r2SCAN+rVV10 gives a single Ru atom adsorbed on the Au(111) surface at a biaxial tensile strain of 3% a nearest-neighbour distance to Au at the saddle point for the most facile hop of 2.55 Å, a perpendicular height at the transition state for the most favourable hop, referenced to the clean surface's highest atom of 1.66 Å, a q_Bader(TS), lowest-barrier hop of 0.45 e and an absolute Hirshfeld spin moment of the adatom at the saddle point of the easiest hop of 2.78 Bohr magnetons.